When Sr2ZnP2 (Cmc21) is calculated with r2SCAN+rVV10, the formation enthalpy is -1.12 eV atom⁻¹.